DFT results

At the DFT (LDA) level, the (11-20) surface plane of ordered In0.2Ga0.8P (R3m) (5.9 Å thick film) shows a calculated minimum direct band gap of 0.612 eV.
At the DFT-r2SCAN level, the (010) surface of PbCd3S4 (Cm) (8.4 Å film) shows a calculated minimum direct band gap of 1.948 eV.
At the DFT-HSE06 level, the (0 1 0) surface plane of Zn2MgSSe2 (Imm2) (10.0 Å thick film) shows a calculated minimum direct band gap of 3.068 eV.
According to DFT-r2SCAN, the (1 0 0) surface plane of ordered Ga0.5Al0.5N (Pca2_1) (13.6 Å thick film) has a calculated minimum direct band gap of 2.736 eV.